LAK on r²SCAN geometries predicts that an O atom (neighbours Ga at 2.12 Å (which has 5 O), In at 2.12 Å (6 O), In at 2.17 Å (5 O), In at 2.18 Å (4 O); 3.75 Å from the defect) at an O vacancy holding one H (charge 0; as H on metal; the missing O was bonded to 4 In; nearest metals In at 2.1 Å, In at 2.2 Å, In at 2.6 Å, In at 2.7 Å and Ga at 3.6 Å) in amorphous InGaZnO₄ with a low mass density of 5.53 g cm⁻³ (remark: a learned potential made the glass; this form is never the stable one in HSE06) has a Ns↑ − Ns↓ in the atom's PAW sphere of 0.004 electrons and a p component of the local spin magnetization in the PAW sphere of 0.056 electrons.
DFT (r2SCAN) gives an H atom (neighbours Ga at 1.71 Å (which has 3 O), Ga at 1.72 Å (4 O); nearest O at 2.50 and 2.54 Å) at an O vacancy holding one H (charge 0; as H on metal; the missing O was bonded to 3 Ga; nearest metals Ga at 1.7 Å, Ga at 1.9 Å, Ga at 2.2 Å, Zn at 3.1 Å and Ga at 3.1 Å) in amorphous ternary oxide containing gallium and zinc in a mole ratio of 2 to 1 (remark: a learned potential made the glass; this form is never the stable one in HSE06) a Ns↑ − Ns↓ in the atom's PAW sphere of 0.036 electrons.